Crystal & Space group & Functional & Energy of formation [eV per atom] \\
\hline
ZrNb3Pd4Ga4 & Cm & GGA-PBEsol & -0.53 \\